## Ca₃NiAl₃Si₂ (P6̄2m)
SCAN+rVV10 results
remark: doubtful: it includes the strain energy of another functional's geometry
formation energy: -0.48 eV atom⁻¹

## Sr₂Rh₃PdGe₄ (P4̄m2), neutral germanium interstitial, 30 atoms per supercell
r2SCAN results
DOS near EF (about ±0.4 eV): 0.492 states/eV per atom

## YSc₂Zn (P4mm), neutral scandium vacancy defect (13-fold site), 32 atoms per supercell
r2SCAN results
DOS near EF (about ±0.4 eV): 1.287 states/eV per atom

## H₄MnO₂Br₂ (C2/m), neutral manganese interstitial, 36-atom simulation cell, with respect to the elemental phases
PBEsol results
remark: not the ground state
formation energy E_f: 2.32 eV

## Mg3ZnSn2O8 (Imm2), neutral Mg interstitial, 28-atom cell, from the pure elements
HSE06 results
formation energy E_f: 2.27 eV

## Sr₄PbS₅ (100) surface (I4/mmm), slab thickness = 8.4 Å
GAM results
γ_surf: 0.68 J m⁻²

## BaLaAu₂Zn₂ (P3̄m1)
PBEsol results
compression modulus: 57 GPa

## Mn₅FeCo₄ (110) surface (P4/mmm), slab thickness = 7.9 Å
MEAM (force field) results
γ_surf: 1.63 J m⁻²

## molybdenum(VI) tetrachloride oxide (I4), phosphorus replacing oxygen, site fraction 1/4
DD-r²SCANH results
net spin magnetisation per cell: 1 Bohr magnetons
largest on-site spin moment: 0.329 Bohr magnetons

## Ba₃Ru₂NiO₉ (P3̄m1)
HSE06 results
remark: not the ground state
computed widest DOS gap near the Fermi level EF: 1.806 eV
computed highest occupied to lowest unoccupied eigenvalue gap: 1.806 eV
largest on-site spin moment: 1.783 Bohr magnetons

## CaAgGa₄ (110) surface (C2/m), slab thickness = 15.3 Å
LDA results
DOS near EF (about ±0.2 eV): 0.373 states/eV per atom

## ordered Hf₁.₅Zr₀.₅BiAs (P3m1), lead replacing arsenic (next to 6 Hf), site fraction 1/8
r²SCAN+SOC results
DOS near EF (about ±0.4 eV): 0.352 states/eV per atom